With SevenNet-0 (machine-learned potential), we obtain for Na6SbBi (space group #187) (fixed Na6AsBi cell) an elastic tensor component C44 of 6.67 GPa, a Poisson's ratio νH in the Hill approximation of 0.337, a longitudinal sound velocity vl (polycrystalline) of 3.094 km s⁻¹, a shear sound speed (polycrystalline) of 1.534 km s⁻¹ and a θD^el of 167.1 K.
With r²SCAN+rVV10, we obtain for CoAl3 (space group #123) ((001) in-plane biaxial strain of +2.4%) a mean atomic volume of 14 A^3/atom.
With PBE, we obtain for MnFe2Ni9 (space group #164) a total magnetic moment per atom of 1.2 μ_B/atom.
Calculations on Al2Cu (space group P-3m1) (+1.5% biaxial strain in the (11-20) plane) with PBE yield a density of states within about 0.2 eV of the Fermi energy of 0.245 states/eV per atom, a Fermi-surface average of vF of 10.28 10⁵ m/s, an E_strained − E_unstrained of 3.765 meV per atom and an average in-plane normal stress (+ tensile, − compressive) of 2.669 GPa.